Computed values

gaseous Ru(PhEt)(dmbd), name: (2,3-dimethylbutadiene)(ethylbenzene)ruthenium
functional: binary-encounter-Bethe (BEB) theory on Hartree-Fock orbitals with an ωB97M-V threshold
remark: not checked against measurements; Hartree-Fock's electronic state may differ from DFT's
peak total electron-impact ionization cross section: 38.8 Å²
electron energy at the peak of the ionization cross section: 74 eV

gaseous AsO2, name: arsenic dioxide
functional: binary-encounter-Bethe (BEB) theory on Hartree-Fock orbitals with an ωB97M-V threshold
remark: not checked against measurements; its ionization threshold is unsure
peak total electron-impact ionization cross section: 5.44 Å²
electron energy at the peak of the ionization cross section: 89 eV

gaseous Au(PF3), name: (trifluorophosphine)gold
functional: binary-encounter-Bethe (BEB) theory on Hartree-Fock orbitals with an ωB97M-V threshold
remark: not checked against measurements; Hartree-Fock's electronic state may differ from DFT's
peak total electron-impact ionization cross section: 10.5 Å²
electron energy at the peak of the ionization cross section: 94 eV

gaseous MoCl5(OMe2), name: pentachloro(dimethyl ether)molybdenum
functional: binary-encounter-Bethe (BEB) theory on Hartree-Fock orbitals with an ωB97M-V threshold
remark: not checked against measurements; its ionization threshold is unsure; Hartree-Fock's electronic state may differ from DFT's
peak total electron-impact ionization cross section: 26.0 Å²
electron energy at the peak of the ionization cross section: 75 eV

gaseous Se(OH)2, name: dihydroxoselenium
functional: binary-encounter-Bethe (BEB) theory on Hartree-Fock orbitals with an ωB97M-V threshold
remark: not checked against measurements
peak total electron-impact ionization cross section: 7.19 Å²
electron energy at the peak of the ionization cross section: 80 eV

gaseous MnMe(CO)3, name: tricarbonyl(methyl)manganese
functional: binary-encounter-Bethe (BEB) theory on Hartree-Fock orbitals with an ωB97M-V threshold
remark: not checked against measurements; Hartree-Fock's electronic state may differ from DFT's; a ground state's spin is unsure
peak total electron-impact ionization cross section: 13.8 Å²
electron energy at the peak of the ionization cross section: 94 eV

gaseous RhCl2Br, name: bromodichlororhodium
functional: binary-encounter-Bethe (BEB) theory on Hartree-Fock orbitals with an ωB97M-V threshold
remark: not checked against measurements; Hartree-Fock's electronic state may differ from DFT's; a ground state's spin is unsure
peak total electron-impact ionization cross section: 14.6 Å²
electron energy at the peak of the ionization cross section: 72 eV

gaseous Te(tBu)2, name: bis(tert-butyl)tellurium
functional: binary-encounter-Bethe (BEB) theory on Hartree-Fock orbitals with an ωB97M-V threshold
remark: not checked against measurements
peak total electron-impact ionization cross section: 26.7 Å²
electron energy at the peak of the ionization cross section: 69 eV